{"formula": "(P4NHS4)(NH3)", "sg": "P1, no. 1", "xc": "r2SCAN+D4", "mean atomic volume [Å^3/atom]": 17.3}